Simulation summary

When TaVO5 (space group Pnma) is calculated with r2SCANh, the enthalpy of formation is -2.84 eV atom⁻¹.
We ran r2SCAN meta-GGA on MgHf12InGe4C6 (space group P-6) and found that its enthalpy of formation is -0.81 eV atom⁻¹.
We ran r2SCAN meta-GGA on FeCo3Si4 (space group R3) and found that its enthalpy of formation is -0.42 eV atom⁻¹.
We ran HSE06 hybrid DFT on ZnFe2O4 (space group R-3) and found that its enthalpy of formation is -1.70 eV atom⁻¹. In experiments on ZnFe2O4 (Fd-3m), the formation enthalpy is -279.8 kcal/mol, or -1.733 eV/atom (298 K).
When La11TcTe11S6I (space group Cm) is calculated with r2SCANh, the enthalpy of formation is -1.94 eV atom⁻¹.
We ran r2SCAN meta-GGA on Ag2CdGeS4 (space group Pna21) and found that its enthalpy of formation is -0.45 eV atom⁻¹.
We ran HSE06 hybrid DFT on MgBeS2 (space group I-42d) and found that its enthalpy of formation is -1.33 eV atom⁻¹.
When Ni12Ga4C3 (space group Im-3m) is calculated with r2SCAN meta-GGA, the enthalpy of formation is -0.12 eV atom⁻¹.
We ran r2SCAN meta-GGA on CaNiGe2 (space group Cmcm) and found that its enthalpy of formation is -0.57 eV atom⁻¹.
When BaZr2Ir4Al2 (space group P4/nmm) is calculated with r2SCAN meta-GGA, the enthalpy of formation is -0.80 eV atom⁻¹.
We ran DFT (PBEsol) on Li24NiZn7P4 (space group P3m1) and found that its enthalpy of formation is -0.37 eV atom⁻¹.
We ran r2SCAN meta-GGA on Ni2InSb (space group P-6m2) and found that its enthalpy of formation is -0.21 eV atom⁻¹.
We ran r2SCAN meta-GGA on Li2CuSbS4 (space group I-42m) and found that its enthalpy of formation is -0.75 eV atom⁻¹.
We ran r2SCAN meta-GGA on CaSmNi2Ga2 (space group P4mm) and found that its enthalpy of formation is -0.50 eV atom⁻¹.
We ran HSE06 hybrid DFT on V6O7 (space group R-3) and found that its enthalpy of formation is -2.58 eV atom⁻¹.
We ran r2SCAN meta-GGA on Ni15O16 (space group R-3m) and found that its enthalpy of formation is -1.13 eV atom⁻¹.
We ran r2SCAN meta-GGA on Hf3Zn2N (space group Fd-3m) and found that its enthalpy of formation is -0.56 eV atom⁻¹.
We ran r2SCAN meta-GGA on rock-salt ScC (space group Fm-3m) and found that its enthalpy of formation is -0.25 eV atom⁻¹.
We ran DFT (PBEsol) on Zr4Si5Se3 (space group P4mm) and found that its enthalpy of formation is -0.98 eV atom⁻¹.
We ran r2SCAN meta-GGA on LiGdCu8Sb6F48 (space group R-3) and found that its enthalpy of formation is -2.32 eV atom⁻¹.
When Mg6Zn7InTe7Se7 (space group R3) is calculated with HSEsol, the enthalpy of formation is -0.89 eV atom⁻¹.
When Pd8AuZn2 (space group C2/m) is calculated with r2SCAN meta-GGA, the enthalpy of formation is -0.28 eV atom⁻¹.
When Li4(BH4)(NH2)3 (space group I213) is calculated with r2SCAN meta-GGA, the enthalpy of formation is -0.51 eV atom⁻¹.
When Ti4Sb7Se17 (space group P1) is calculated with r2SCAN+D4, the enthalpy of formation is -0.65 eV atom⁻¹.
We ran r2SCAN meta-GGA on CdBeTe2 (space group I-42d) and found that its enthalpy of formation is -0.49 eV atom⁻¹.
We ran DFT (PBEsol) on RbNi2P4 (space group I4/mmm) and found that its enthalpy of formation is -0.44 eV atom⁻¹.
We ran r2SCAN meta-GGA on ZnTa3Te6 (space group P6322) and found that its enthalpy of formation is -0.32 eV atom⁻¹.
We ran HSE06 hybrid DFT on K2Ti2O5 (space group C2/m) and found that its enthalpy of formation is -2.78 eV atom⁻¹.
When Li17Zr9N18 (space group P3m1) is calculated with r2SCAN meta-GGA, the enthalpy of formation is -1.29 eV atom⁻¹.
We ran r2SCAN meta-GGA on Ni4RuAlTe2 (space group I4/mmm) and found that its enthalpy of formation is -0.27 eV atom⁻¹.
We ran r2SCAN meta-GGA on Tb3Pd3Ga8 (space group Cmcm) and found that its enthalpy of formation is -0.76 eV atom⁻¹.
We ran r2SCAN meta-GGA on LuScCl6 (space group R-3) and found that its enthalpy of formation is -2.46 eV atom⁻¹.